Calculated properties

- NaCl-type CdS, temperature: 600, bands: hse06, carriers: holes, doping: 21: phonons at Γ and the response to a field (r2SCAN+rVV10) static dielectric constant ε_s (AMSET input) 26.3, effective PO phonon energy ħω_PO 34 meV
- Sc2ZnN (P6_3/mmc): DFT-PBEsol ΔE_f -1.09 eV per atom
- LaCuSi(10-12) slab (P6_3/mmc): DFT-r2SCAN E_vac − E_F 3.35 eV
- CuNbN2 (R-3m): r2SCANh, of the electrons alone, at long wavelengths refractive index anisotropy (Δn) 0.533, refraction index 3.633